First-principles data

PET-OMat-S (machine-learned potential) gives Mg2Zn5Se2Te5 in R3m, no. 160 a minimum optical phonon frequency ω_min at the Γ point (imaginary modes negative) of 20.77 cm^-1.
HSE predicts that AgCuIn2S4 in I-42m, no. 121 has a calculated electronic band gap of 1.22 eV.
r²SCAN predicts that Mn3Fe3Pt2Ni2 in P4mm, no. 99 (at 3 GPa) has a net spin moment of 2.14 μB per atom.
r²SCAN gives FeCo3Pd3 in Imm2, no. 44 (remark: doubtful: it relaxed to a cell whose proportions differ from the given one's by over 8%) a DOS within ~0.2 eV of E_F of 0.704 states/eV per atom, a spin polarisation near the Fermi level of -64.69 % and a largest atomic spin magnetic moment of 3.185 Bohr magnetons.
r²SCAN gives Ba4Si3O10 in I4/mmm, no. 139 an enthalpy of formation of -2.84 eV per atom.
HSE06+BSE predicts that MgCN2 (magnesium cyanamide) in P63/mmc, no. 194 has a ground-state direct-exciton binding energy of 1.438 eV and a BSE refractive index at 589 nm of 1.859.
GGA-PBEsol predicts that TaNb2VN4 in Pmm2, no. 25 (at 6 GPa) has a minimum optical phonon frequency ω_min at the Γ point (imaginary modes negative) of 189.0 cm^-1.
r²SCAN predicts that HfZr5N5 in C2/m, no. 12 has a DOS within ~0.4 eV of E_F of 0.363 states/eV per atom.